A Zn atom (bonded to 4 O at 1.93 to 2.01 Å) in reduced-density amorphous InGaZnO4 (ρ = 4.75 g cm⁻³) (melt-quench model no. 4, without defects) was studied in LAK on r2SCAN geometries (remark: such values missed their lab check; a learned potential made the glass), where its C_Q(⁶⁷Zn) equals 12.2 MHz.